Calculated properties

CH$_{3}$-terminated amorphous SiO$_{2}$ (4.1 Si-CH$_{3}$ nm⁻²), F atom (bonded to Si of the surface) of reacted XeF2 (split into Xe (with no bond to the surface), CH3F (with CH3 from the slab, with no bond to the surface) and F (on Si)), adsorbate coverage of 0.69 per nm²; r2SCAN+rVV10 (remark: one small patch, and a learned potential made the glass; other products may be lower); bond length F-Si (to the surface) 1.59 Å; height above the adsorbate-free surface's top heavy atom -0.1 Å
4H-silicon carbide in P6$_{3}$mc, vacancy–F defect pair (V$_{C}$–F$_{C}$), polytype 4H, defect charge +3, local symmetry C1; PBEsol at r2SCAN's lattice; bond length F-Si (the shortest at the defect) 1.887 Å
diamond cubic Si in Fd-3m, interstitial F next to interstitial F, charge 0, C2h symmetry; RPBE at r2SCAN's lattice (remark: further local modes may be missing); bond length F-Si (the 2nd shortest at the defect, 64-site cell, one k-point) 1.789 Å; bond length F-Si (the shortest at the defect, 64-site cell, one k-point) 1.789 Å
sinoite (disilicon dinitride oxide), F at the O position (F$_{O}$), C1-symmetric defect with net charge -1; RPBE at r2SCAN's lattice; bond length F-Si (at the defect) 1.799 Å